First-principles data

TiFeIrIn (space group F-43m) by SOGGA -> density of states within about 0.4 eV of the Fermi energy 0.466 states/eV per atom
intermetallic Sr$_{2}$PdAg$_{3}$Zn$_{4}$ (space group P$\bar{4}$m2, no. 115), Zn-site Hg (site 1 of 3), 12.5% Hg substitution by GGA-PBEsol -> density of states within about 0.4 eV of the Fermi energy 0.457 states/eV per atom
intermetallic Y$_{3}$Pt$_{2}$Ni (space group P2$_{1}$/m, no. 11), Y-site Sr (next to 1 Ni and 6 Pt), 1 out of 12 by LDA -> density of states within about 0.4 eV of the Fermi energy 0.640 states/eV per atom
AlNiIrY2 (space group Imm2, #44), Pd atom occupying an Ir lattice site (PdIr), 16.7% Pd-doped by r²SCAN -> density of states within about 0.4 eV of the Fermi energy 0.707 states/eV per atom
intermetallic Sr$_{3}$Rh$_{4}$Bi$_{4}$ (space group I$\bar{4}$2m, no. 121) by LDA -> density of states within about 0.4 eV of the Fermi energy 0.788 states/eV per atom, largest atomic spin magnetic moment 0.000 μB
tantalum tin selenide TaSnSe$_{2}$ (space group P6$_{3}$/mmc, no. 194), Ta-site Hf, 1 out of 8 by HISS -> density of states within about 0.4 eV of the Fermi energy 0.327 states/eV per atom
intermetallic BaMgPt$_{2}$Zn (space group I$\bar{4}$m2, no. 119), neutral vacancy on the Zn sublattice, 25-atom supercell by r²SCAN -> density of states within about 0.4 eV of the Fermi energy 0.328 states/eV per atom
Mg2Ni3B (space group R-3m), Al substituting for Ni, 1 in 12 by GGA-PBEsol -> density of states within about 0.4 eV of the Fermi energy 0.417 states/eV per atom